unsupported orthorhombic TiO2(100) film (α-PbO2 type, Pbcn, 6 cation layers), hkl in the 4.5 × 5.5 × 4.9 Å cell setting, 1 HF/27 Å² adsorbed on each face by LDA on r²SCAN+rVV10 geometries (remark: not checked against measurements; these methods wrongly put other TiO2 phases below rutile) -> E − E(bulk P42/mnm rutile + free HF) at 0 K 43.3 meV per cation, bulk energy of the corresponding polymorph with respect to rutile (P42/mnm) -28.2 meV per cation